DFT results

0.25 ML O(fcc)/Ir(111)-(2×2), surface Ir atom (bonded to O and 9 Ir, and to B of the adsorbate; 1.1 Å below the adsorbate-free surface's top heavy atom) beside intact adsorbed BH3, coverage 0.98 per nm² | r2SCAN ΔSCF on r2SCAN+rVV10 geometries (remark: its lab check passed, but had no case like this; at best metastable, as a reacted form is lower) | Ir 4f7/2 BE (vs. EF, one-point calibration to experiment): 60.88 eV | Ir 4f7/2 relative binding energy (substrate line set to zero): 0.07 eV | initial-state term of ΔEB(Ir 4f7/2) relative to the substrate line: -0.12 eV | Ir 4f7/2 final-state shift vs. the substrate line: 0.19 eV